{"compound": "*MoCl4 + *SiI3 → *MoCl3 + *SiClI3 on Si-terminated tetragonal-phase MoSi2(112)", "method": "harmonic transition-state theory on RPBE//rev-vdW-DF2", "remark": "an adsorbate has partly split; the surface itself rearranges; further bonds break past the saddle", "base-10 logarithm of the per-site reverse rate constant in s⁻¹ at 300 °C and unit coverages": -8.6}
{"compound": "SiIN(CH3)2(ads) → N(CH3)2(ads) + SiI(ads) on C54-phase TiSi2(111) with Si termination", "method": "harmonic transition-state theory on RPBE//rev-vdW-DF2", "remark": "a lower minimum than the products' lies just after the saddle", "base-10 logarithm of the per-site reverse rate constant in s⁻¹ at 300 °C and unit coverages": 10.2}
{"compound": "CH3OH* + O* → CH3O* + OH* step on the (110) surface of Mo", "method": "harmonic transition-state theory on optB88-vdW//rev-vdW-DF2", "remark": "the same calculation in rev-vdW-DF2 missed its lab check on barriers", "base-10 logarithm of the per-site reverse rate constant in s⁻¹ at 300 °C and unit coverages": 8.0}
{"compound": "CH3OH* + F* → CH3O* + HF* step on the (0001) surface of Ru", "method": "harmonic transition-state theory on optB88-vdW//rev-vdW-DF2", "remark": "the same calculation in rev-vdW-DF2 missed its lab check on barriers", "base-10 logarithm of the per-site reverse rate constant in s⁻¹ at 300 °C and unit coverages": 11.7}
{"compound": "the reaction Al(acac)I2* → Al(acac)I* + I* on Al/Co-terminated CoAl(110)", "system": "acac: acetylacetonate", "method": "harmonic transition-state theory on rev-vdW-DF2", "remark": "this method missed its lab check on barriers; a pose with a barely broken bond is lower; the barrier may be far too high, as the path may not begin at the reactant's lowest pose", "base-10 logarithm of the per-site reverse rate constant in s⁻¹ at 300 °C and unit coverages": 2.9}
{"compound": "the reaction Rh(C2H4)2* → Rh(C2H4)* + C2H4* on Rh(211)", "method": "harmonic transition-state theory on rev-vdW-DF2", "remark": "this method missed its lab check on barriers; the barrier may be too low, as DFT didn't follow the whole path; an earlier saddle may be higher", "base-10 logarithm of the per-site reverse rate constant in s⁻¹ at 300 °C and unit coverages": 5.3}
{"compound": "elementary step *SiCl3N(C(CH3)(NCH3))(CH3) → *SiCl2N(C(CH3)(NCH3))(CH3) + *Cl over CoSi2(111) (Si-terminated)", "method": "harmonic transition-state theory on r2SCAN+rVV10//rev-vdW-DF2", "remark": "the same calculation in rev-vdW-DF2 missed its lab check on barriers; the saddle is mainly another motion than the bond's breaking", "base-10 logarithm of the per-site reverse rate constant in s⁻¹ at 300 °C and unit coverages": -11.5, "log₁₀ of the surface reaction probability per collision from the gas phase at 300 °C": -9.0}
{"compound": "surface dissociation step AlHI* + * → AlH* + I* on Al/Rh-terminated RhAl(110)", "method": "harmonic transition-state theory on optB88-vdW//rev-vdW-DF2", "remark": "the same calculation in rev-vdW-DF2 missed its lab check on barriers", "base-10 logarithm of the per-site reverse rate constant in s⁻¹ at 300 °C and unit coverages": 6.8}